DFT results

crystal & space group & case & functional & remark & result \\
\hline
ordered In$_{0.75}$Ga$_{0.25}$P & P$\bar{4}$3m & - & DFT (PBE) & - & formation energy per atom -0.3 eV per atom \\
α-quartz germanium dioxide & - & -0.75% strain applied along the [11$\bar{2}$0] axis & MACE-MPA-0 (machine-learned potential) & - & energy difference ΔE with respect to the unstrained lattice 0.133 meV atom⁻¹; longitudinal stress in uniaxial tension (+) or compression (−) -0.391 GPa \\
W$_2$TaCN$_2$ & Amm2 & - & DFT (PBE) & doubtful: it includes the strain energy of another functional's geometry & formation energy per atom -0.4 eV per atom \\
ordered Ge$_{0.5}$Sn$_{0.5}$S$_{0.75}$Te$_{0.25}$ & Pmmm & - & DFT (PBE) & - & average volume per atom 24 Å^3/atom \\